formula; space group; case; functional; remark; ionization potential (IP) [eV]
TiHf₂S₆; -; isolated sheet; DFT-HSE06; -; 6.66
Al₂TeSe; -; isolated sheet; DFT-PBE; -; 5.47
Al2NP; P3m1; (11-20) surface, 5.2 Å film; DFT-HSE06; -; 5.88
NbS₂Cl₂; C2/m; isolated sheet, number of layers: 2; PBE+D3(BJ); -; 5.54
Hg₂SSe; P3m1; (11-20) face, 4.2 Å thick layer; DFT-r2SCAN; -; 5.63
Al2Ga4Se3S3; -; sheet; DFT-r2SCAN; doubtful; 6.26
2H-tungsten telluride; -; isolated sheet, number of layers: 3; SCAN; -; 4.71
AlAs (aluminum arsenide); -; (110)-cut slab, around 14 angstroms thick, outermost arsenic swapped out for antimony; DFT-PBE; -; 4.70
Ge3Si; P3m1; (11-20) surface, 11.8 Å film, hydrogen-capped; DFT-PBEsol; -; 4.38
rutile hafnia; -; (001) face, 8.0 Å thick layer; DFT-PBEsol; -; 5.23
GeSiO₄; Pmn2₁; (100) face, 4.2 Å thick layer; DFT-PBEsol; -; 7.26
K2PbSiTe4; C2/m; (010) surface, 6.3 Å film; WC; -; 3.23